Calculated properties

Q: What does HSE06 give for Pt1 Si2 (No. 225) (on the lattice of NiSi2)?
A: The theoretical Eg is 0.00 eV.